Simulation summary

Task: estimate the r2SCAN on r2SCAN+rVV10 geometries result for a surface Cl atom (bonded to Si; 1.1 Å below the adsorbate-free surface's top heavy atom) beside intact adsorbed imidazole on Cl/Si(100)-(2×1) (1 ML, one Cl per dimer atom) (coverage 0.85 per nm²) (remark: a bond of the surface opens).
Answer: Bader charge on Cl in the ground state -0.70 e and atoms-in-molecules (AIM) charge on Cl with the core vacancy present and its charge counted -0.05 e